Simulation summary

Crystal; Symmetry; Case; Functional; Remark; Result
Si2N2O (disilicon dinitride oxide); Cmc21, orthorhombic; oxygen on the nitrogen site adjacent to a missing silicon atom; PBE0; "O_N–v_Si(-3) may not be converged; O_N–v_Si can rearrange into a lower defect"; transition level above valence band (-2/-3) 3.75 eV
N2OZr2; P1, triclinic; oxygen on the nitrogen site, site 1a at 0.49 0.8 0.52; r²SCAN with HSE06 band edges; -; "transition level above valence band (+1/0) 2.64 eV; transition level below conduction band (+1/0) 0.01 eV"